Calculated properties

Compound	Space group	System	Method	Remark	Nuclear quadrupole coupling constant (NQCC) of gallium-69 [MHz]	Asymmetry parameter of the electric-field-gradient (EFG) tensor
β-Ga2O3	C2/m	Fe on Ga's site next to Zn on Ga's site, charge +1, spin 3/2, on the Ga site with 4 O at a mean 1.84 Å and the Ga site with 6 O at a mean 2.00 Å, about C1 symmetry, nucleus: Ga with 6 O at 1.91 to 2.16 Å, 3.09 Å from the atom with the most spin	HSE	the ground state is unsure; the sign means little, as η is near 1	20.8	0.96